Compound, Symmetry, System, observed, Functional, Remark, Result
m-hafnium(IV) oxide, -, "defect pair of Mg on the Hf site and an O vacancy defect, on the O site with 3 Hf neighbours at a mean 2.08 Å, net spin 0 μB at charge 0 and 1 μB at charge -1, in a metastable form at charge 0", -, HSE06 hybrid DFT, -, acceptor ionization energy (0/1-) 4.42 eV; (0/1-) CTL below the CBM 1.29 eV
cubic zinc monosulfide, -, "Cr on the Zn site, in its lowest form at each charge", "ZnS (phase not stated): defect level above the valence band 1 eV (for Cr, single donor (0/+))", r2SCAN meta-GGA, not checked against measurements, (1+/0) CTL above the VBM 0.77 eV; pressure derivative of the (+1/0) level position above the valence-band maximum -2 meV/GPa; pressure coefficient of EC − ε(+1/0) 61 meV/GPa
cubic diamond (carbon), -, "O–vacancy pair, in its lowest form at each charge", -, HSE06 hybrid DFT, the spin is unsure, acceptor ionization energy (0/1-) 3.01 eV; pressure derivative of the (0/-1) level position above the valence-band maximum 11 meV/GPa; pressure coefficient of EC − ε(0/-1) -6 meV/GPa
interstitially incorporated Ni in amorphous SnO2, -, mean over cells' lowest sites, -, HSE06 on r²SCAN geometries, not checked against measurements; a learned potential made the glass; charge or spin leaves the guest in some cells; an electronic state is unsure, (3+/2+) CTL above the VBM 1.30 eV
ferroelectric lithium metaniobate, -, Ag interstitial, -, r²SCAN with HSE06 band edges, a lower state may be missing; less sure for a partly filled d or f shell; a charge may not be stable; the host's gap is unsure; the guest may have taken a host atom's site, (3+/2+) CTL above the VBM 1.75 eV; (3+/2+) CTL below the CBM 3.28 eV; (2+/1+) CTL above the VBM 1.94 eV; (2+/1+) CTL below the CBM 3.10 eV
bixbyite diindium trioxide, -, "defect pair of F on the O site and an In vacancy defect, on the In site with 6 O neighbours at a mean 2.19 Å, net spin 1 μB at charge +1 and 0 μB at charge 0", -, DD-r²SCAN, one charge is never the lowest (negative U), (1+/0) CTL above the VBM 2.33 eV; donor ionization energy (1+/0) 1.19 eV
Ga7AlAs8, F-43m, "Bi on Ga's site, an ordered alloy, on the 4a site with 4 As neighbours at a mean 2.46 Å", -, G₀W₀@r²SCAN + r²SCAN relaxation energies, "spin-orbit coupling matters here, and is left out; not converged with the cell's size; not checked against measurements", (1+/0) CTL above the VBM 0.89 eV
Aurivillius-phase strontium bismuth tantalum oxide, "Cmc2_1, no. 36", Ag interstitial, -, r²SCAN with HSE06 band edges, a lower state may be missing; less sure for a partly filled d or f shell; a charge may not be stable; the host's gap is unsure, (3+/2+) CTL above the VBM 1.19 eV; (3+/2+) CTL below the CBM 2.58 eV; (2+/1+) CTL above the VBM 1.22 eV; (2+/1+) CTL below the CBM 2.55 eV
cristobalite-like germanium(IV) selenide, "I-42d, no. 122", Cr on the Ge site, -, HSE06 hybrid DFT, less sure for a partly filled d or f shell; a charge may not be stable; the host's gap may be too narrow; this method missed its lab check, (1+/0) CTL above the VBM 0.01 eV
tetragonal lead(II) titanate, "P4mm, no. 99", Er on the Ti site, -, DD-RSH-CAM, this method missed its lab check; 4f levels left out, acceptor ionization energy (0/1-) 0.48 eV; (0/1-) CTL below the CBM 3.38 eV
YAl3N4, Cm, "Ag on Al's site, an ordered alloy, on the 2a site with 4 N neighbours at a mean 1.96 Å", -, r²SCAN with HSE06 band edges, less sure for a partly filled d or f shell; an unsure finite-size correction; the host's gap may be too narrow, (3+/0) CTL above the VBM 0.63 eV; (3+/0) CTL below the CBM 3.08 eV
HfZrO4, Pc, "N on O's site next to Ta on Hf's site, an ordered alloy, in its lowest form at each charge", -, HSE06 hybrid DFT, not checked against measurements, acceptor ionization energy (0/1-) 5.02 eV; pressure derivative of the (0/-1) level position above the valence-band maximum 18 meV/GPa; pressure coefficient of EC − ε(0/-1) -7 meV/GPa
rutile tin(IV) oxide, -, "Bi on the Sn site, net spin 1 μB at charge 0 and 0 μB at charge -1", -, DD-r²SCAN, -, acceptor ionization energy (0/1-) 3.06 eV; (0/1-) CTL below the CBM 0.93 eV
triclinic ordered GeSe0.25S0.75, "P-1, no. 2", "Ta interstitial, an ordered alloy", -, r²SCAN+rVV10 with HSE06 band edges, "a lower state may be missing; spin-orbit coupling matters here, and is left out; less sure for a partly filled d or f shell; a charge may not be stable", (3+/2+) CTL above the VBM 0.76 eV; (3+/2+) CTL below the CBM 0.86 eV; (2+/1+) CTL above the VBM 0.78 eV; (2+/1+) CTL below the CBM 0.84 eV; (1+/0) CTL above the VBM 0.92 eV; donor ionization energy (1+/0) 0.70 eV
interstitially incorporated Ru in amorphous Ge2As3Se5, -, mean over cells' lowest sites, -, HSE06 on r²SCAN geometries, not checked against measurements; a learned potential made the glass; the guest binds to a flaw of the glass in some cells, (2+/1+) CTL above the VBM 0.18 eV; (1+/0) CTL above the VBM 0.50 eV; acceptor ionization energy (0/1-) 1.27 eV
germanium, -, "B–vacancy pair, net spin 0 μB at charge -1 and 1 μB at charge -2", -, DD-r²SCAN, the spin is unsure; the pair isn't bound at some charges; depends on the cell's size, (1-/2-) CTL above the VBM 0.37 eV; (1-/2-) CTL below the CBM 0.34 eV
B_i (within the layer) in free-standing single-layer InSe, -, -, -, HSE06 hybrid DFT, the same atoms are lower as another defect; such values missed their lab check, (1+/0) CTL above the VBM 1.39 eV; donor ionization energy (1+/0) 0.88 eV; ε(+1/0) vs. vacuum -5.05 eV; acceptor ionization energy (0/1-) 1.74 eV; (0/1-) CTL below the CBM 0.52 eV; ε(0/-1) vs. vacuum -4.69 eV
tetragonal ordered Ga0.5Al0.5Sb, "P-4m2, no. 115", "H on the Sb site, an ordered alloy", -, r²SCAN+rVV10 with HSE06 band edges, "a charge may not be stable; spin-orbit coupling matters here, and is left out", (2+/0) CTL above the VBM 0.26 eV; (2+/0) CTL below the CBM 0.83 eV
monoclinic zirconium(IV) oxide, -, "N on the O site, on the O site with 3 Zr neighbours at a mean 2.09 Å, net spin 1 μB at charge +4 and 0 μB at charge +3, in a metastable form at charge +3", -, HISS, it has rearranged away from the named sites; one charge is never the lowest (negative U); this method missed its lab check, (4+/3+) CTL above the VBM 2.42 eV; (4+/3+) CTL below the CBM 3.72 eV
Ag-for-Mo substitution in a freestanding 2H-phase MoSe2 monolayer, -, -, -, r²SCAN+rVV10, such values missed their lab check, (1+/0) CTL above the VBM 0.13 eV; donor ionization energy (1+/0) 1.44 eV; ε(+1/0) vs. vacuum -5.45 eV; acceptor ionization energy (0/1-) 1.11 eV; (0/1-) CTL below the CBM 0.46 eV; ε(0/-1) vs. vacuum -4.47 eV
monoclinic As2Se3, P21/c, "Sc on As's site, on the 4e site with 3 Se neighbours at a mean 2.42 Å", -, HSE06 hybrid DFT, less sure for a partly filled d or f shell, acceptor ionization energy (0/1-) 1.87 eV; (0/1-) CTL below the CBM 0.17 eV
rhombohedral barium metatitanate, "R3m, no. 160", Ru on the Ti site, -, r²SCAN with HSE06 band edges, less sure for a partly filled d or f shell; the host's gap is unsure, (1+/0) CTL above the VBM 2.20 eV; donor ionization energy (1+/0) 1.76 eV
rhombohedral lead zirconate titanate 50/50, "R3m, no. 160", Ni on the Ti site, -, DD-RSH-CAM, less sure for a partly filled d or f shell; this method missed its lab check, (2+/2-) CTL above the VBM 0.62 eV; (2+/2-) CTL below the CBM 3.80 eV
cubic ordered Mg0.75Cd0.25Te, "P-43m, no. 215", "Mo on the Mg site, an ordered alloy", -, DD-RSH-CAM, "spin-orbit coupling matters here, and is left out; less sure for a partly filled d or f shell", (2+/1+) CTL above the VBM 0.60 eV; (2+/1+) CTL below the CBM 2.76 eV; (1+/0) CTL above the VBM 1.35 eV; donor ionization energy (1+/0) 2.00 eV; acceptor ionization energy (0/1-) 2.40 eV; (0/1-) CTL below the CBM 0.96 eV
an extra Ga atom in amorphous Ta2O5, -, mean over cells' lowest sites, -, r2SCAN meta-GGA, "not checked against measurements; a learned potential made the glass; a charge between them is left out, as it didn't stay on the guest", (3+/1+) CTL above the VBM 2.83 eV
aluminium nitride, -, "defect pair of Be on the Al site and a H interstitial, net spin 1 μB at charge -1 and 0 μB at charge -2", -, r2SCAN meta-GGA, one charge is never the lowest (negative U); the pair isn't bound at some charges; this method missed its lab check, (1-/2-) CTL above the VBM 2.41 eV; (1-/2-) CTL below the CBM 2.49 eV
an extra Ge atom in hydrogenated amorphous silicon carbide (SiC:H) with 42% H, -, mean over cells' lowest sites, -, r2SCAN meta-GGA, "not checked against measurements; the glass is a bond-switching model; charge or spin leaves the guest in some cells; a charge between them is left out, as it didn't stay on the guest; inside a band", (2+/0) CTL above the VBM -0.04 eV
MgZnSe2, P-4m2, "interstitial Ti, an ordered alloy", -, HSE06 hybrid DFT, a lower state may be missing; less sure for a partly filled d or f shell; the host's gap may be too narrow; this method missed its lab check, (2+/1+) CTL above the VBM 1.89 eV; (2+/1+) CTL below the CBM 1.06 eV
quartz (silicon(IV) oxide), "P3_221, no. 154", "defect pair of F on the O site and Hf on the Si site, net spin 1 μB at charge 0 and 0 μB at charge -1, in a metastable form at charge 0", -, HISS, one charge is never the lowest (negative U); it has rearranged away from the named sites; this method missed its lab check, acceptor ionization energy (0/1-) 5.10 eV; (0/1-) CTL below the CBM 3.87 eV
HfSiO4, I41/amd, interstitial Ni, -, r²SCAN with HSE06 band edges, a lower state may be missing; less sure for a partly filled d or f shell; an unsure finite-size correction; the host's gap may be too narrow, (3+/2+) CTL above the VBM 0.66 eV; (3+/2+) CTL below the CBM 6.59 eV
one additional Rh atom in an amorphous SiOₓ network with x = 1.5, -, mean over cells' lowest sites, -, DD-PBE0 on r²SCAN geometries, not checked against measurements; the glass is a bond-switching model; charge or spin leaves the guest in some cells, (2+/1+) CTL above the VBM 0.72 eV
alpha-aluminum(III) oxide, -, "Mg on the Al site, net spin 1 μB at charge 0 and 0 μB at charge -1", "Al2O3 (sapphire, R-3c): defect level above the valence band 0.7 eV (single crystal, for Mg, 220 to 300 K, acceptor, thermal energy to free trapped hole, compensated crystals after UV excitation, thermal recombination kinetics)", DD-r²SCAN, -, acceptor ionization energy (0/1-) 1.73 eV; (0/1-) CTL below the CBM 8.42 eV